Calculated properties

Calculations on monoclinic Au3Cs8I4 (C2/m) with r²SCAN+rVV10 yield an electron effective mass m* of 1.20 m_0.